## CuBSe2 (C2/m)
DFT-r2SCAN results
modulus of the boron nuclear quadrupole coupling e²Qq/h: 2.12 MHz
max. NQR freq. (B): 1.06 MHz

## Na₃Sr₃AlAs₄ (P6₃mc)
r²SCAN+rVV10 results
modulus of the strontium nuclear quadrupole coupling e²Qq/h: 23.3 MHz
max. NQR freq. (Sr): 3.69 MHz
V_zz at the Al nucleus: 0.90 ×10²¹ V/m²
electric field gradient asymmetry η at the aluminum nucleus: 0.00
modulus of the aluminum nuclear quadrupole coupling e²Qq/h: 3.20 MHz
max. NQR freq. (Al): 0.959 MHz

## MgNi2As (Cmcm)
DFT-r2SCAN results
modulus of the nickel nuclear quadrupole coupling e²Qq/h: 7.46 MHz
max. NQR freq. (Ni): 3.98 MHz
V_zz at the As nucleus: -6.24 ×10²¹ V/m²
electric field gradient asymmetry η at the arsenic nucleus: 0.56
modulus of the arsenic nuclear quadrupole coupling e²Qq/h: 47.0 MHz
max. NQR freq. (As): 24.7 MHz

## KZn₂NpCl₈ (R3̄)
r²SCAN+U results
modulus of the zinc nuclear quadrupole coupling e²Qq/h: 14.5 MHz
max. NQR freq. (Zn): 4.35 MHz

## KMnSbI6 (P312)
r²SCAN+U+rVV10 results
modulus of the manganese nuclear quadrupole coupling e²Qq/h: 1.63 MHz
max. NQR freq. (Mn): 0.490 MHz
V_zz at the Sb nucleus: -0.31 ×10²¹ V/m²
electric field gradient asymmetry η at the antimony nucleus: 0.04
modulus of the antimony nuclear quadrupole coupling e²Qq/h: 4.01 MHz
max. NQR freq. (Sb): 1.20 MHz

## Ca₂MgCu₃As₄ (P4̄m2)
DFT-r2SCAN results
modulus of the magnesium nuclear quadrupole coupling e²Qq/h: 0.968 MHz
max. NQR freq. (Mg): 0.290 MHz

## Sc₄PdPt₂Zn (R3̄m)
DFT-r2SCAN results
modulus of the zinc nuclear quadrupole coupling e²Qq/h: 0.653 MHz
max. NQR freq. (Zn): 0.196 MHz

## C₅H₅N₃OS (P2₁/c)
r²SCAN+rVV10 results
modulus of the sulfur nuclear quadrupole coupling e²Qq/h: 45.1 MHz
max. NQR freq. (S): 24.2 MHz

## C8H14ClN3O4S (P21)
r²SCAN+rVV10 results
modulus of the chlorine nuclear quadrupole coupling e²Qq/h: 6.09 MHz
max. NQR freq. (Cl): 3.12 MHz

## RbCuTeSe₃ (P2₁/m)
r²SCAN+rVV10 results
modulus of the copper nuclear quadrupole coupling e²Qq/h: 12.1 MHz
max. NQR freq. (Cu): 6.27 MHz
V_zz at the Te nucleus: -9.77 ×10²¹ V/m²
electric field gradient asymmetry η at the tellurium nucleus: 0.74

## YMnCo₃B (P6/mmm)
DFT-r2SCAN results
modulus of the cobalt nuclear quadrupole coupling e²Qq/h: 43.4 MHz
max. NQR freq. (Co): 9.30 MHz
V_zz at the B nucleus: -0.33 ×10²¹ V/m²
electric field gradient asymmetry η at the boron nucleus: 0.00
modulus of the boron nuclear quadrupole coupling e²Qq/h: 0.322 MHz
max. NQR freq. (B): 0.161 MHz

## BaPd₂Si (P6₃/mmc)
DFT-r2SCAN results
modulus of the palladium nuclear quadrupole coupling e²Qq/h: 159 MHz
max. NQR freq. (Pd): 47.7 MHz
V_zz at the Si nucleus: 2.94 ×10²¹ V/m²
electric field gradient asymmetry η at the silicon nucleus: 0.00